{"compound": "Cd2ZnS3", "space_group": "Imm2", "system": "F on S's site, site 2b at 0 0.5 0.72", "method": "r2SCAN with HSE06 band edges", "remark": "further charges may be stable", "ε(+/-) − E_v [eV]": 2.24, "E_c − ε(+/-) [eV]": 0.13}
{"compound": "CuScxGa1−xO2 (x = 0.9)", "space_group": "R-3m, rhombohedral", "system": "random-alloy phase", "method": "HSE06 hybrid DFT", "computed bandgap energy [eV]": 3.60}
{"compound": "rock-salt PbTe", "system": "Te vacancy defect, defect formation energy minimized over growth conditions", "method": "r2SCAN+rVV10 with HSE06 band edges", "remark": "further charges may be stable", "formation energy ΔE_f with the Fermi level at the center of the bandgap [eV]": 1.13}
{"compound": "SrZn13", "space_group": "Fm-3c, cubic", "system": "neutral Zn vacancy defect, 8b lattice site, (x, y, z) = (0, 0, 0), Zn-rich chemical potential limit", "method": "r2SCAN meta-GGA", "ΔE_f without atomic relaxation [eV]": 0.08}
{"compound": "Cu3NbSe2S2", "space_group": "Cmm2", "system": "Nb vacancy", "method": "r2SCAN with HSE06 band edges", "remark": "further charges may be stable", "unpaired-electron count n_unp at a net charge of +1": 0.00, "unpaired-electron count n_unp at a net charge of 0": 1, "unpaired-electron count n_unp at a net charge of -1": 2, "unpaired-electron count n_unp at a net charge of -2": 3}
{"compound": "(210)-oriented Ta3SiN4 surface", "space_group": "Pm-3m, cubic", "system": "TaSiN2-terminated, with Ta2N2 beneath", "method": "r2SCAN meta-GGA", "E_vac − E_F [eV]": 4.20}
{"compound": "Zr2ON2", "space_group": "P1, triclinic", "system": "self-localized hole", "method": "r2SCAN meta-GGA", "level position above the VBM [eV]": 0.64, "lattice distortion energy [eV]": 0.64}
{"compound": "Rb2Pd3Se4", "space_group": "Fddd", "system": "Br on Se's site", "method": "r2SCAN+rVV10 with HSE06 band edges", "remark": "further charges may be stable", "unpaired-electron count n_unp at a net charge of +1": 0.00, "unpaired-electron count n_unp at a net charge of 0": 1}
{"compound": "GaTe", "space_group": "C2/m, monoclinic", "method": "r2SCAN+rVV10", "layer thickness between outermost atomic planes [Å]": 5.39, "bulk interlayer spacing [Å]": 7.57, "minimum interatomic separation between neighbouring layers [Å]": 4.00}
{"compound": "(001)-oriented Pt5AgSi surface", "space_group": "P4/mmm, tetragonal", "system": "PtAg-terminated, with 2 Pt beneath", "method": "r2SCAN meta-GGA", "E_vac − E_F [eV]": 4.99}
{"compound": "NaBa4Sb3O12", "space_group": "Im-3m", "system": "Sb on Na's site", "method": "r2SCAN with HSE06 band edges", "remark": "further charges may be stable", "ε(4+/2+) − E_v [eV]": 1.74, "E_c − ε(4+/2+) [eV]": 1.85}
{"compound": "InTeS", "space_group": "P21/c", "system": "(010) surface, ending in half a plane of S over InTe, from the bulk band edges", "method": "HSE06 hybrid DFT", "IP [eV]": 5.17}
{"compound": "NdCu2Ge2", "space_group": "I4/mmm", "system": "neutral Ge vacancy, Ge-rich", "method": "r2SCAN meta-GGA", "ΔE_f without atomic relaxation [eV]": 2.39, "change in total magnetization ΔM (4f moments not counted) [Bohr magnetons]": 0.0}
{"compound": "Ag3SbS4", "space_group": "I-42m", "system": "(001) surface, ending in half a plane of Ag over 2 S, from the bulk band edges", "method": "HSE06 hybrid DFT", "IP [eV]": 5.85}
{"compound": "Mg3Nb6O11", "space_group": "P-3m1, trigonal", "system": "H interstitial defect, defect formation energy minimized over growth conditions", "method": "r2SCAN with HSE06 band edges", "remark": "further charges may be stable", "formation energy at the VBM for charge state +1 [eV]": -0.42, "formation energy at the VBM for charge state -1 [eV]": 1.95}
{"compound": "(101)-oriented Ti2VPd surface", "space_group": "P4/mmm, tetragonal", "system": "Ti-terminated, with Pd beneath", "method": "r2SCAN meta-GGA", "E_vac − E_F [eV]": 3.69}
{"compound": "(10-10)-oriented Zr6NiGa2 surface", "space_group": "P-62m, hexagonal", "system": "Zr-terminated, with Ga beneath", "method": "r2SCAN meta-GGA", "Δz of surface Zr (positive away from the slab center) [Å]": -0.13}
{"compound": "In3GaSb4", "space_group": "I-42m", "system": "(101) surface, ending in Sb over In", "method": "r2SCAN+rVV10", "E_vac − E_F [eV]": 4.59}
{"compound": "(331)-oriented Hf5N2 surface", "space_group": "C2/c, monoclinic", "system": "Hf5N2-terminated, with Hf5N2 beneath", "method": "r2SCAN meta-GGA", "tensile surface stress τ averaged over in-plane directions [N/m]": 2.0}
{"compound": "diamond (C)", "system": "complex of a substitutional O impurity and a substitutional S impurity", "method": "HSE06 hybrid DFT", "pair binding energy (positive if bound) for E_F at the VBM [eV]": 0.41}
{"compound": "Rb3SmP2S8", "space_group": "P21", "system": "(10-1) surface, ending in Rb over S", "method": "r2SCAN+rVV10", "Δz of surface Rb (positive away from the slab center) [Å]": -0.12}
{"compound": "CaF2", "space_group": "Fm-3m, cubic", "system": "complex of an Y-on-Ca substitution and a Ca vacancy defect", "method": "PBE0", "ε(0/-) − E_v [eV]": 1.92}
{"compound": "GaN1−xAsx (x = 0.071)", "space_group": "P6_3mc, hexagonal", "system": "random-alloy phase", "method": "r2SCAN meta-GGA", "mixing enthalpy [meV atom⁻¹]": 95.3, "solid-solution interaction parameter W [eV per shared site]": 2.873, "D_calc [g cm⁻³]": 6.09, "V/V_Vegard − 1 [%]": -0.1}
{"compound": "Ir3B2", "space_group": "Imma", "system": "(011) surface, ending in IrB over Ir", "method": "r2SCAN meta-GGA", "E_vac − E_F [eV]": 5.18}